Fe5Co6Ga [Immm], (001) surface, 17.9 Å film / PBEsol / density of states N(E) averaged over approximately EF ± 0.2 eV 0.647 states/eV per atom / spin polarisation near the Fermi level -46.31 % / largest on-site spin moment 2.884 μB
Pd2Al(100) slab [Pnma, No. 62], 10.8 Å slab / PBEsol / density of states N(E) averaged over approximately EF ± 0.2 eV 0.406 states/eV per atom
CoRe2O8 [P-3m1, No. 164], two-dimensional structure, 1-layer / LDA / density of states N(E) averaged over approximately EF ± 0.2 eV 0.494 states/eV per atom / spin polarisation near the Fermi level -100 % / largest on-site spin moment 2.495 μB
CaBi [P6_3/mmc, No. 194] / r2SCAN / density of states N(E) averaged over approximately EF ± 0.2 eV 0.335 states/eV per atom / ⟨vF⟩ 7.830 10⁵ m/s
VNi2Ga [P4/mmm], (110) surface, 3.7 Å film / r2SCAN / density of states N(E) averaged over approximately EF ± 0.2 eV 1.046 states/eV per atom
TiTa2Si2 [P4/mbm, No. 127] / r2SCAN / density of states N(E) averaged over approximately EF ± 0.2 eV 0.251 states/eV per atom
μ-W6Fe7(10-11) slab, 12.0 Å slab / r2SCAN / density of states N(E) averaged over approximately EF ± 0.2 eV 0.879 states/eV per atom / spin polarisation near the Fermi level -8.92 % / largest on-site spin moment 3.262 μB
BaCaZn, (100)-oriented slab, ca. 14 Å thick, in the ordered crystal's own setting, outermost Ca sites occupied by Cd / PBEsol / density of states N(E) averaged over approximately EF ± 0.2 eV 1.007 states/eV per atom
Pt5NiCu6 [Immm], (001) surface, 11.4 Å film / r2SCAN / density of states N(E) averaged over approximately EF ± 0.2 eV 0.701 states/eV per atom / spin polarisation near the Fermi level -34.62 % / largest on-site spin moment 0.732 μB
Co3Cu2Al8 [Cmmm], (110) surface, 19.6 Å film / r2SCAN / density of states N(E) averaged over approximately EF ± 0.2 eV 0.356 states/eV per atom
LaYSeS [R3m], (11-20) surface, 4.0 Å film / mBEEF / density of states N(E) averaged over approximately EF ± 0.2 eV 0.938 states/eV per atom
TaW [P-1], (001) surface, 9.1 Å film / r2SCAN (remark: doubtful) / density of states N(E) averaged over approximately EF ± 0.2 eV 0.724 states/eV per atom